Calculated properties

At the HSE06 hybrid DFT level, B5N4P [#44] shows a formation energy of -0.76 eV per atom.
According to DFT-LDA, L10 VRh has a formation energy of -0.37 eV per atom.
At the DFT-LDA level, CdPbSb2 [I-42d] shows a formation energy of 0.11 eV per atom.
At the HSE06 hybrid DFT level, La2NiO2 [#139] shows a formation energy of -2.26 eV per atom.
At the HSE06+D3(BJ) level, ZrNb2TaS8 [#156] shows a formation energy of -1.33 eV per atom.
According to SevenNet-0 (machine-learned potential), La2PtCuC [P4/mmm] has a formation energy of -0.29 eV per atom.
According to HSE06 hybrid DFT, Ca2Rh2Zn [#71] has a formation energy of -0.53 eV per atom.
According to DFT (PBEsol), Ba2ZnSbO6 [Fm-3m] has a formation energy of -2.01 eV per atom.
According to HSE06 hybrid DFT, LaCu [#166] (remark: doubtful: it includes the strain energy of another functional's geometry) has a formation energy of -0.11 eV per atom.
According to DFT-LDA, Sn3GeS4 [#6] has a formation energy of -0.47 eV per atom.
According to MS1, MoGeC2 [#156] has a formation energy of 0.58 eV per atom.
According to r2SCAN meta-GGA, Y2S2Te [Immm] has a formation energy of -2.20 eV per atom.
At the DFT (PBEsol) level, YbMn2Sb2 [P-3m1] shows a formation energy of -0.21 eV per atom.
According to HSE06 hybrid DFT, MgCu2SiSe4 [I-42m] has a formation energy of -0.69 eV per atom.
At the BEEF-vdW level, Ti3WAl4 [#12] shows a formation energy of -0.33 eV per atom.
At the r2SCAN meta-GGA level, ZnPt2Ga [#139] shows a formation energy of -0.61 eV per atom.